Calculated properties

MACE-MPA-0 (machine-learned potential) predicts that In3V4W (space group P4/mmm) has a G_VRH of 47.33 GPa, a Young's modulus (Voigt–Reuss–Hill average) of 124.6 GPa, a C11 of 164.2 GPa, a C12 of 92.60 GPa, a C13 of 95.10 GPa and a C33 of 131.7 GPa.

PET-OMat-S (machine-learned potential) gives GaLi2MnSe4 (space group P2/m) a G_VRH of 23.66 GPa, a Young's modulus (Voigt–Reuss–Hill average) of 60.01 GPa, a Poisson's ratio (Voigt–Reuss–Hill average) of 0.268, a longitudinal wave speed c_L in a polycrystal of 3.914 km/s, a S-wave velocity of the polycrystalline material of 2.202 km/s and a θ_D^el of 271.8 K.

MACE-MPA-0 (machine-learned potential) predicts that Ti2NiAs (space group P21/m) has a G_VRH of 52.90 GPa, a Young's modulus (Voigt–Reuss–Hill average) of 140.5 GPa, a Poisson's ratio (Voigt–Reuss–Hill average) of 0.328, a longitudinal wave speed c_L in a polycrystal of 5.666 km/s, a S-wave velocity of the polycrystalline material of 2.866 km/s and a θ_D^el of 389.7 K.

PET-MAD-S 1.6+D3(BJ) (machine-learned potential) gives Cs2NaGaBr6 (space group Fm-3m) (on the lattice of Cs2NaInBr6) a G_VRH of 9.51 GPa, a Young's modulus (Voigt–Reuss–Hill average) of 23.51 GPa, a C11 of 28.11 GPa, a C12 of 8.25 GPa, a C44 of 9.24 GPa and a Poisson's ratio (Voigt–Reuss–Hill average) of 0.236.

PBEsol+D3(BJ) predicts that AsCs2F6K (space group Fm-3m) has a G_VRH of 19.23 GPa, a Young's modulus (Voigt–Reuss–Hill average) of 50.18 GPa, a C11 of 89.44 GPa, a C12 of 19.54 GPa and a C44 of 12.59 GPa.

PET-OMAD-S (machine-learned potential) gives Au3Mg4Pb (space group R-3m) a G_VRH of 15.99 GPa, a Young's modulus (Voigt–Reuss–Hill average) of 44.41 GPa, a C11 of 107.8 GPa, a C12 of 55.98 GPa, a C13 of 50.05 GPa and a C33 of 80.09 GPa.

PET-OMat-S (machine-learned potential) predicts that Co3SiTi2 (space group P-3m1) has a G_VRH of 89.65 GPa, a Young's modulus (Voigt–Reuss–Hill average) of 230.8 GPa, a C11 of 311.4 GPa, a C12 of 119.1 GPa, a C13 of 117.8 GPa and a C33 of 295.4 GPa.

PET-OMAD-S (machine-learned potential) gives Hg4PbS3Se2 (space group I4mm) a G_VRH of 21.59 GPa, a Young's modulus (Voigt–Reuss–Hill average) of 58.03 GPa, a C11 of 84.35 GPa, a C12 of 48.66 GPa, a C13 of 44.07 GPa and a C33 of 121.4 GPa.

PET-OMat-S+D3(BJ) (machine-learned potential) gives Mg5Hg2Se3Te4 (space group R3m) a G_VRH of 12.89 GPa, a Young's modulus (Voigt–Reuss–Hill average) of 35.04 GPa, a C11 of 62.16 GPa, a C12 of 33.05 GPa, a C13 of 28.42 GPa and a C33 of 69.49 GPa.

MACE-MPA-0 (machine-learned potential) gives Ti2W5 (space group C2/m) a G_VRH of 101.0 GPa, a Young's modulus (Voigt–Reuss–Hill average) of 267.1 GPa, a Poisson's ratio (Voigt–Reuss–Hill average) of 0.321, a longitudinal wave speed c_L in a polycrystal of 5.070 km/s, a S-wave velocity of the polycrystalline material of 2.601 km/s and a θ_D^el of 343.4 K.

PBEsol gives Ba3CaS4 (space group P4/mmm) a G_VRH of 27.54 GPa, a Young's modulus (Voigt–Reuss–Hill average) of 69.46 GPa, a C11 of 82.94 GPa, a C12 of 44.01 GPa and a C13 of 18.29 GPa.

PBEsol gives Ag2MgS3SeZr (space group Pm) a G_VRH of 20.50 GPa, a Young's modulus (Voigt–Reuss–Hill average) of 53.38 GPa, a Poisson's ratio (Voigt–Reuss–Hill average) of 0.302, a longitudinal wave speed c_L in a polycrystal of 3.798 km/s and a S-wave velocity of the polycrystalline material of 2.022 km/s.